Calculated properties

At the LAK on r²SCAN geometries level, a Zn atom (bonded to 3 O; to 4 O without the defect; 1.61 Å from the defect) at an O vacancy with one H 2.5 Å away (charge -1; as H on metal; the missing O was bonded to 1 Ga and 3 Zn; the metals nearest to the vacant site are Ga at 1.6 Å, Zn at 1.6 Å, Zn at 1.7 Å, Zn at 2.5 Å and Ga at 3.2 Å) in amorphous Ga-Zn oxide (Ga:Zn = 1:5) (remark: such values missed their lab check; a learned potential made the glass; metals trap two of the electrons, and in HSE06 such forms are almost never as stable as charge +1) shows a C_Q(⁶⁷Zn) of 31.4 MHz.

According to DFT (r2SCAN), a Zn atom (bonded to 4 O; 2.08 Å from the defect) at an O vacancy with one H 3.8 Å away (charge -1; as H on metal; the missing O was bonded to 2 Ga and 1 Zn; the metals nearest to the vacant site are Zn at 1.7 Å, Ga at 1.8 Å, Zn at 2.1 Å, Zn at 2.4 Å and Zn at 2.8 Å) in amorphous gallium zinc oxide with an atomic Ga:Zn ratio of 1:2 (remark: such values missed their lab check; a learned potential made the glass; metals trap two of the electrons, and in HSE06 such forms are almost never as stable as charge +1) has a C_Q(⁶⁷Zn) of 11.4 MHz and an electric field gradient asymmetry parameter of 0.31.

According to LAK on r²SCAN geometries, a Zn atom (bonded to 4 O; 3.77 Å from the defect) at an O vacancy holding one H (charge +1; as H on metal; the missing O was bonded to 2 In and 2 Zn; nearest metals Zn at 1.7 Å, In at 2.0 Å, In at 2.6 Å, Zn at 2.8 Å and Zn at 3.0 Å) in In-Ga-Zn oxide (amorphous, 5:1:6 metal atomic ratio) (remark: such values missed their lab check; a learned potential made the glass; the sign means little, as η is near 1) has a C_Q(⁶⁷Zn) of -12.1 MHz.

At the HSE06 on r²SCAN geometries level, a Zn atom (bonded to 4 O; 3.68 Å from the defect) (the lower in coupling of 2 such) at an O vacancy with one H 4.2 Å away (charge -1; as H on metal; the missing O was bonded to 1 Ga and 3 Zn; the metals nearest to the vacant site are Zn at 1.4 Å, Zn at 1.4 Å, Zn at 1.6 Å, Zn at 3.4 Å and Zn at 3.4 Å) in In-Ga-Zn oxide (amorphous, 1:3:6 metal atomic ratio) (remark: such values missed their lab check; a learned potential made the glass; metals trap two of the electrons, and in HSE06 such forms are almost never as stable as charge +1) shows a C_Q(⁶⁷Zn) of 20.0 MHz.

According to DFT (r2SCAN), a Zn atom (neighbours O at 1.95, 1.97, 2.06 and 2.12 Å; nearest metal Ga at 2.84 Å; 3.94 Å from the defect) at an O vacancy (charge +2; the missing O was bonded to 3 Ga; nearest metals Ga at 2.5 Å, Ga at 3.3 Å, Zn at 3.3 Å, Zn at 3.4 Å and Ga at 3.5 Å) in amorphous gallium zinc oxide with an atomic Ga:Zn ratio of 2:1 (remark: such values missed their lab check; a learned potential made the glass; includes a lasting rearrangement of the glass) has a C_Q(⁶⁷Zn) of -20.4 MHz and an electric field gradient asymmetry parameter of 0.85.

At the HSE06 on r²SCAN geometries level, a Zn atom (bonded to 4 O; to 5 O without the defect; 2.84 Å from the defect) at interstitial H (charge -1; as H on metal; nearest metals Zn at 1.7 Å, In at 1.9 Å, Zn at 2.8 Å, Zn at 3.0 Å and Zn at 3.4 Å) in amorphous indium zinc oxide with an atomic In:Zn ratio of 2:1 (remark: such values missed their lab check; a learned potential made the glass; usually not the lowest form at this charge; includes a lasting rearrangement of the glass; the sign means little, as η is near 1) shows a C_Q(⁶⁷Zn) of 25.1 MHz.

At the HSE06 on r²SCAN geometries level, a Zn atom (bonded to 4 O; 3.64 Å from the defect) at an O vacancy holding one H (charge -1; as H on metal; the missing O was bonded to 1 In and 3 Zn; nearest metals Zn at 1.7 Å, Zn at 1.9 Å, In at 2.1 Å, Zn at 2.6 Å and Zn at 2.9 Å) in amorphous In-Zn oxide (In:Zn = 1:5) (remark: such values missed their lab check; a learned potential made the glass; it may ionize in a larger cell; metals trap two of the electrons, and in HSE06 such forms are almost never as stable as charge +1) shows a C_Q(⁶⁷Zn) of 28.0 MHz.

According to DFT (r2SCAN), a Zn atom (with a share of the trapped electrons; neighbours O at 1.98, 2.06 and 2.15 Å; nearest metal Zn at 2.44 Å; 1.75 Å from the defect) at an O vacancy with one H 3.7 Å away (charge -1; as H on metal; the missing O was bonded to 4 Zn; the metals nearest to the vacant site are Zn at 1.3 Å, Zn at 1.7 Å, Zn at 1.7 Å, Zn at 2.8 Å and In at 3.3 Å) in amorphous indium zinc oxide with an atomic In:Zn ratio of 1:3 (remark: such values missed their lab check; a learned potential made the glass; it may ionize in a larger cell; metals trap two of the electrons, and in HSE06 such forms are almost never as stable as charge +1; includes a lasting rearrangement of the glass) has a C_Q(⁶⁷Zn) of -21.5 MHz and an electric field gradient asymmetry parameter of 0.40.